Computed values

## Si dangling bond (backed by three O) with added SH near the interface of SiO2 on the polar faces of 4H-SiC, 4.6 Å into the amorphous SiO2 from interface 1, the Si face, (0001), of 4H-SiC against SiO2
HISS results
remark: one site in one model; the site was built around H, so may be tight; a lower structure may be missing; not checked against measurements
dissociation energy into the defect plus a free SH radical (positive if bound), charge 0 conserved: 3.71 eV
binding energy (positive if bound) relative to a free SH radical (Fermi level at the VBM of 4H-SiC): 1.30 eV
binding energy (positive if bound) relative to a free SH radical (Fermi level at mid-gap of 4H-SiC): 3.14 eV
binding energy (positive if bound) relative to a free SH radical (Fermi level at the CBM of 4H-SiC): 3.66 eV

## Si dangling bond (backed by two Si and one O) with added SH near the interface of HfO2/SiO2 on Si(001), 0.6 Å into the Si from interface 1, the upper (001) face of Si against SiO2
DFT (r2SCAN) results
remark: one site in one model; the site was built around H, so may be tight; a lower structure may be missing; not checked against measurements
dissociation energy into the defect plus a free SH radical (positive if bound), charge 0 conserved: 2.93 eV
binding energy (positive if bound) relative to a free SH radical (Fermi level at the VBM of Si): 2.82 eV
binding energy (positive if bound) relative to a free SH radical (Fermi level at mid-gap of Si): 2.93 eV
binding energy (positive if bound) relative to a free SH radical (Fermi level at the CBM of Si): 2.93 eV

## Si dangling bond (backed by two Ge and one Si) with added SH near the interface of HfO2/SiO2 on Si0.75Ge0.25(001) strained to Si, 0.6 Å into the Si0.75Ge0.25 from interface 4, the lower (001) face of Si0.75Ge0.25 against SiO2
hybrid DFT (HSE06) results
remark: one site in one model; the site was built around H, so may be tight; a lower structure may be missing; not checked against measurements
dissociation energy into the defect plus a free SH radical (positive if bound), charge 0 conserved: 2.14 eV
binding energy (positive if bound) relative to a free SH radical (Fermi level at the VBM of Si0.75Ge0.25): 2.14 eV
binding energy (positive if bound) relative to a free SH radical (Fermi level at mid-gap of Si0.75Ge0.25): 2.14 eV
binding energy (positive if bound) relative to a free SH radical (Fermi level at the CBM of Si0.75Ge0.25): 1.72 eV

## Si₄O₅N₂ on Si(001), Si dangling bond (backed by three Si, a model of the Pb1 centre) with added SH near the interface, 1.1 Å into the Si from interface 2
HISS results
remark: one site in one model; the site was built around H, so may be tight; a lower structure may be missing; not checked against measurements
dissociation energy into the defect plus a free SH radical (positive if bound), charge +1 conserved: 1.05 eV
dissociation energy into the defect plus a free SH radical (positive if bound), charge 0 conserved: 1.45 eV
binding energy (positive if bound) relative to a free SH radical (Fermi level at the VBM of Si): 1.23 eV
binding energy (positive if bound) relative to a free SH radical (Fermi level at mid-gap of Si): 1.45 eV
binding energy (positive if bound) relative to a free SH radical (Fermi level at the CBM of Si): 1.45 eV